First-principles data

With r2SCAN meta-GGA, we obtain for intermetallic InCu2Sn4 (R-3m) an average volume per atom of 23 Å³ per atom.
Calculations on LaFe2Sn (P63/mmc) with r2SCAN meta-GGA (remark: doubtful) yield an average volume per atom of 22 Å³ per atom.
Calculations on Hf2ZrO (hafnium zirconium oxide) (Cc) with HISS yield an average volume per atom of 17 Å³ per atom.
With DFT (PBEsol), we obtain for cobaltous sulfide (P63/mmc) an average volume per atom of 14 Å³ per atom.
With r2SCAN meta-GGA, we obtain for Pd6In2SnSb (palladium indium tin antimonide) (P-6m2) an average volume per atom of 19 Å³ per atom.
With DFT (PBEsol), we obtain for B20 PtAl (P213) an average volume per atom of 14 Å³ per atom.
Calculations on Ruddlesden-Popper distrontium stannate (I4/mmm) (-3% axial strain in the [110] direction) with PET-OMAD-S (machine-learned potential) yield an average volume per atom of 15 Å³ per atom.
With vdW-DF-C09, we obtain for Ir3Pd2Cu (P-3m1) (at 3 GPa) an average volume per atom of 14 Å³ per atom.
Calculations on Nb3GaN (niobium gallium nitride) (Cmcm) (-0.8% equibiaxial strain in (001)) with r2SCAN meta-GGA yield an average volume per atom of 14 Å³ per atom.
Calculations on BaHfTa2O8 (barium hafnium tantalum oxide) (P-3m1) with r2SCAN meta-GGA yield an average volume per atom of 18 Å³ per atom.
With MACE-MPA-0 (machine-learned potential), we obtain for Li2ReSe3 (lithium rhenium selenide) (R-3c) an average volume per atom of 18 Å³ per atom.
Calculations on Ti2Pt3S4Se6 (P3m1) with rev-vdW-DF2 yield an average volume per atom of 21 Å³ per atom.